DFT results

Q: What does ωB97M-V/SMD//B3LYP-D4 give for the fourth transition state in the aqueous cleavage of the Sc-O bond of Sc(OH)2(H2O)-OSi(OH)3 (a cluster model of a silicate of Sc) by H2O2 (keeping its O-O bond) (3 further explicit waters, etchant at 1 mol/L, a path on which the metal first binds the new group; at this point: Sc-O breaks)?
A: The Sc-O Wiberg bond order (bond to the leaving group) is 0.07, the intrinsic atomic orbital charge on the central Sc is 1.37 e and the intrinsic atomic orbital charge on the leaving O is -0.90 e.